Calculated properties

Crystal, Space group, observed, Method, Result
Ca5 O6 Sr1, "C2/m, #12", -, HSE06 hybrid DFT, calculated least direct gap 5.48 eV
GeSi7, P-43m, -, HSE06 hybrid DFT, calculated least direct gap 0.96 eV
Mg2 N3 Nb1, "C2/c, #15", -, HSE06 hybrid DFT, calculated least direct gap 3.02 eV; calculated band gap with spin-orbit coupling 2.31 eV
chalcopyrite CuAlS2, I-42d, "band gap 3.5 eV (chalcopyrite, direct)", HSE06 hybrid DFT, calculated least direct gap 3.16 eV